## Sn4S3Se5 (No. 156)
r2SCAN results
remark: doubtful: it includes the strain energy of another functional's geometry
formation energy: -0.11 eV/atom

## Sn2GeSe6, 2D slab
PBEsol results
ionization energy: 5.83 eV

## graphite (C) (P63/mmc), +1% biaxial strain in the (0001) plane, other dimensions held
rev-vdW-DF2 results
energy relative to the unstrained cell: 6.508 meV/atom
mean in-plane stress, positive in tension: 11.89 GPa

## Ni (Fm-3m)
LDA results
net magnetic moment: 0.65 μB/atom
experiment: saturation moment per atom 0.6 μB (fcc)

## MgCdZn2O4 (Pm), +2% uniaxial strain along [001]
LDA results
volume: 12.5 Å³/atom

## MgNiO2 (No. 227)
PBE results
net magnetic moment: 0.50 μB/atom

## GeBi2Se2Te2, 2D slab
PW91 results
remark: doubtful
electron affinity: 5.16 eV

## HgZnS2 (No. 156)
LDA results
lowest optical phonon at the zone centre (negative if imaginary): 36.28 cm⁻¹

## C2Si3 (No. 12)
GFN1-xTB (tight binding) results
volume: 13.1 Å³/atom

## Fe (Im-3m)
r2SCAN results
net magnetic moment: 2.42 μB/atom
experiment: saturation moment per atom 2.2 μB (bulk)

## MoCrO6 (No. 38)
rev-vdW-DF2 results
hole mass (harmonic mean over directions): 1.534 m_e

## SnZr2CGe2 (No. 119), (001) plane strained biaxially by -3%
PBE results
volume: 23.9 Å³/atom